DFT results

| formula | symmetry | functional | result |
|---|---|---|---|
| AuAgPd3 | C2/m, #12 | r²SCAN | Pd–Ag nearest-neighbor distance 2.77 Å; Pd–Pd nearest-neighbor distance 2.77 Å; Pd–Au nearest-neighbor distance 2.80 Å |
| SrAs2 | P21/c, #14 | r²SCAN+rVV10 | As–As nearest-neighbor distance 2.41 Å; Sr–As nearest-neighbor distance 3.08 Å |
| Bi2In2NaFr | P-3m1, #164 | r²SCAN+rVV10 | In–Bi nearest-neighbor distance 3.06 Å; Na–In nearest-neighbor distance 3.32 Å; Fr–Bi nearest-neighbor distance 4.00 Å |
| BiY2 | P4/nmm, #129 | r²SCAN+rVV10 | Y–Bi nearest-neighbor distance 3.17 Å; Y–Y nearest-neighbor distance 3.20 Å |